formula	case	functional	remark	result
Ir(111), with a quarter layer of O in fcc hollows (2×2)	Cl atom (bonded to Si; one of 5 alike) of intact adsorbed Si2Cl6, coverage 0.98 per nm²	r²SCAN ΔSCF on r²SCAN+rVV10 geometries	its lab check passed, but had no case like this; at best metastable, as a reacted form is lower; a charge-transfer final state, so the main line may lie higher	Cl 2p3/2 core-level binding energy relative to E_F (calibrated against one experimental peak) 199.87 eV
Ru(0001) with one hcp-bound O atom per four top-layer Ru atoms (2×2 periodicity)	Cl atom (bonded to 3 Ru of the surface; one of 2 alike) of reacted Cl2 (split into 2 × Cl (on Ru)), surface concentration Γ = 0.99 nm⁻²	r²SCAN ΔSCF on r²SCAN+rVV10 geometries	other products may be lower	Cl 2p3/2 core-level binding energy relative to E_F (calibrated against one experimental peak) 198.50 eV
bare Al(111)	Cl atom (bonded to Zr, and to Al of the surface; one of 2 alike) of intact adsorbed ZrCl4, coverage 0.91 per nm²	PBEsol ΔSCF on r²SCAN+rVV10 geometries	its lab check passed, but had no case like this	Cl 2p3/2 core-level binding energy relative to E_F (calibrated against one experimental peak) 198.95 eV
H-terminated Si0.5Ge0.5(100)-(2×1) (one H per dimer atom)	Cl atom (in Cl2Si; bonded to Si; one of 2 alike) of reacted SiCl2 (inserted into a surface Ge-Si bond), surface concentration Γ = 0.82 nm⁻²	PBEsol ΔSCF on r²SCAN+rVV10 geometries	its lab check passed, but had no case like this; one random arrangement of the alloy; other products may be lower	Cl 2p3/2 XPS binding energy referred to the vacuum level of the surface before adsorption and calibrated to a single measured peak 204.04 eV
clean α-Al2O3(0001) surface	Cl atom (bonded to Si, and to Al of the surface) of intact adsorbed SiMe3Cl, surface concentration Γ = 0.73 nm⁻²	HSE06 ΔSCF on r²SCAN+rVV10 geometries	its lab check passed, but had no case like this; at best metastable, as a reacted form is lower	Cl 2p3/2 XPS binding energy referred to the vacuum level of the surface before adsorption and calibrated to a single measured peak 205.96 eV
hydroxylated m-HfO2(-111) with terminal and bridging OH coverages of 2.3 and 2.3 nm⁻²	Cl atom (in Cl3Zr; bonded to Zr, and to Hf of the surface; Cl-Zr 2.53 Å, Cl-surface Hf 2.69 Å) of the adsorbed product of the step O-H* + ZrCl4 → O-ZrCl3* + HCl, surface concentration Γ = 0.76 nm⁻²	r²SCAN ΔSCF on r²SCAN+rVV10 geometries	its lab check passed, but had no case like this; the product may have lower forms	Cl 2p3/2 XPS binding energy referred to the vacuum level of the surface before adsorption and calibrated to a single measured peak 203.87 eV
bare Mo(110)	Cl atom (bonded to 3 Mo of the surface; one of 2 alike) of reacted TaCl5 (split into Cl3Ta (on Mo) and 2 × Cl (on Mo)), coverage 0.89 per nm²	r²SCAN ΔSCF on r²SCAN+rVV10 geometries	its lab check passed, but had no case like this; other products may be lower	Cl 2p3/2 core-level binding energy relative to E_F (calibrated against one experimental peak) 199.43 eV
chlorine-passivated Si(100)-2×1 surface with a single Cl on every dimer atom	surface Cl atom (bonded to Si, and to Hf of the adsorbate; 0.1 Å below the adsorbate-free surface's top heavy atom; one of 2 alike) beside intact adsorbed HfF4, surface concentration Γ = 0.85 nm⁻²	r²SCAN ΔSCF on r²SCAN+rVV10 geometries	its lab check passed, but had no case like this; at best metastable, as a reacted form is lower	Cl 2p3/2 XPS binding energy referred to the vacuum level of the surface before adsorption and calibrated to a single measured peak 205.03 eV
bare CoSi2(111) slab whose topmost trilayer is Si–Co–Si	Cl atom (bonded to In) of intact adsorbed InCl3, surface concentration Γ = 0.91 nm⁻²	r²SCAN ΔSCF on r²SCAN+rVV10 geometries	its lab check passed, but had no case like this; at best metastable, as a reacted form is lower; a charge-transfer final state, so the main line may lie higher	Cl 2p3/2 core-level binding energy relative to E_F (calibrated against one experimental peak) 198.23 eV
amorphous InGaZnO4 with 6.9 OH groups/nm²	Cl atom (in Cl3Ti; bonded to Ti; one of 2 alike) of the adsorbed product of the step O-H* + TiCl4 → O-TiCl3* + HCl, surface concentration Γ = 0.86 nm⁻²	HSE06 ΔSCF on r²SCAN+rVV10 geometries	its lab check passed, but had no case like this; one small patch, and a learned potential made the glass; the surface is metastable, as it has a lower form; the product may have lower forms	Cl 2p3/2 XPS binding energy referred to the vacuum level of the surface before adsorption and calibrated to a single measured peak 203.53 eV
β-Si3N4(0001) (6.0 NH2/nm², 6.0 NH/nm²)	Cl atom (in Cl2H2NZr; bonded to Zr; accepting an H bond from N; Cl-Zr 2.52 Å) of the adsorbed product of the step N-ZrCl3* + NH3 → N-ZrCl2(NH2)* + HCl (earlier: ZrCl4 binds at N-H and loses Cl as HCl), surface concentration Γ = 0.67 nm⁻²	HSE06 ΔSCF on r²SCAN+rVV10 geometries	its lab check passed, but had no case like this; the product may have lower forms	Cl 2p3/2 XPS binding energy referred to the vacuum level of the surface before adsorption and calibrated to a single measured peak 201.89 eV
gaseous dichloro(methyl)aluminium (AlMeCl2)	Cl atom (bonded to Al; one of 2 alike), isolated gas-phase molecule	RPBE ΔSCF on r²SCAN+rVV10 geometries	its lab check passed, but lacked some of these elements	chlorine 2p3/2 ionisation energy referred to the vacuum level and calibrated against one measured line 205.81 eV; Cl 2p3/2 binding energy shift relative to Cl bonded to H in gas-phase HCl -1.58 eV
SiO2(101) (α-cristobalite, single SiOH: 4.9 nm⁻²)	Cl atom (in C3H7Cl2Si; bonded to Si; accepting an H bond from O; one of 2 alike) of the adsorbed product of the step O-H* + Si(nPr)Cl3 → O-Si(nPr)Cl2* + HCl, surface concentration Γ = 0.61 nm⁻²	r²SCAN ΔSCF on r²SCAN+rVV10 geometries	its lab check passed, but had no case like this; the product may have lower forms	Cl 2p3/2 XPS binding energy referred to the vacuum level of the surface before adsorption and calibrated to a single measured peak 205.76 eV
bare GaN(10-10)	Cl atom (bonded to Ga of the surface) of the adsorbed product of the step HfCl4 → HfCl3* + Cl*, coverage 1.01 per nm²	r²SCAN ΔSCF on r²SCAN+rVV10 geometries	its lab check passed, but had no case like this; the product may have lower forms	Cl 2p3/2 XPS binding energy referred to the vacuum level of the surface before adsorption and calibrated to a single measured peak 203.08 eV
clean Co(0001)	Cl atom (bonded to Hf, and to Co of the surface; one of 2 alike) of intact adsorbed HfCl4, surface concentration Γ = 1.19 nm⁻²	PBEsol ΔSCF on r²SCAN+rVV10 geometries	its lab check passed, but had no case like this	Cl 2p3/2 core-level binding energy relative to E_F (calibrated against one experimental peak) 198.56 eV
bare RuAl(110)	Cl atom (bonded to Al and 2 Ru of the surface) of reacted AlCl3 (split into AlCl2 (on Ru) and Cl (on Al and Ru)), coverage 1.00 per nm²	RPBE ΔSCF on r²SCAN+rVV10 geometries	its lab check passed, but had no case like this; other products may be lower	Cl 2p3/2 core-level binding energy relative to E_F (calibrated against one experimental peak) 198.89 eV